{"compound": "AgRb2Cl2F2", "space_group": "I4/mmm", "method": "DFT (r2SCAN)", "Im ε_inter at ħω = 3 eV": 1.6, "Im ε_inter at ħω = 5 eV": 0.03}
{"compound": "NaC2O2", "space_group": "P21/c", "method": "hybrid DFT (HSE06)", "calculated energy band gap [eV]": 4.06}
{"compound": "T2-molybdenum borosilicide", "method": "DFT (r2SCAN)", "4d orbital population per Mo atom (occupied states)": 5.2, "barycentre of the filled part of the Mo 4d band referenced to the Fermi energy [eV]": -3.37, "3p orbital population per Si atom (occupied states)": 2.8, "barycentre of the filled part of the Si 3p band referenced to the Fermi energy [eV]": -4.42, "2p orbital population per B atom (occupied states)": 2.5, "barycentre of the filled part of the B 2p band referenced to the Fermi energy [eV]": -4.50}
{"compound": "CrFe2B4", "space_group": "Immm", "method": "DFT (r2SCAN)", "bulk modulus B0 [GPa]": 247}
{"compound": "WAl2MnO8", "space_group": "Cmmm", "method": "r²SCAN+U shifted to the HSE06 gap", "long-wavelength refractive index": 2.29, "electronic dielectric constant": 5.26, "RI at 589 nm": 2.41, "long-wavelength Δn": 0.225, "optical birefringence at 589 nm": 0.278, "direct absorption onset at α = 1 μm⁻¹ [eV]": 2.98}
{"compound": "Al2Ag10Sr", "space_group": "Fmmm", "method": "DFT (r2SCAN)", "plasma frequency [eV]": 5.10, "r.m.s. Fermi speed [×10⁵ m/s]": 8.25, "ρ·λ [×10⁻¹⁶ Ω m²]": 16.3, "lowest plasma frequency ωp [eV]": 4.75, "largest principal value of ωp [eV]": 5.30, "ρλ along the most favorable axis [×10⁻¹⁶ Ω m²]": 15.2}
{"compound": "SnAuLa3S7", "space_group": "P63", "method": "DFT (r2SCAN)", "ab-plane effective electron mass [mₑ]": 1.7, "electron effective mass along c [mₑ]": 0.85}
{"compound": "TiO", "space_group": "P-62m", "method": "r²SCAN+U", "average Ti Bader charge [e]": 1.41, "average O Bader charge [e]": -1.41}
{"compound": "CH8GaN", "space_group": "C2/c", "method": "r²SCAN+rVV10", "valence-band hole effective mass at an angle of 9° to a [mₑ]": 2.8, "valence-band hole effective mass at an angle of 9° to the reciprocal axis c* [mₑ]": 3.4, "b-axis hole mass mh,b [mₑ]": 4.4}
{"compound": "GaCu2TeS2", "space_group": "Cc", "method": "DFT (r2SCAN)", "ρ × λ (worst axis) [×10⁻¹⁶ Ω m²]": 31.3}
{"compound": "PtSc3", "space_group": "Cmcm", "method": "DFT (r2SCAN)", "magnetic moment per atom [Bohr magnetons per atom]": 0.35}
{"compound": "Sc2Ca2Sb2O", "space_group": "I4/mmm", "method": "DFT (r2SCAN)", "volume per atom [Å³ per atom]": 22.7}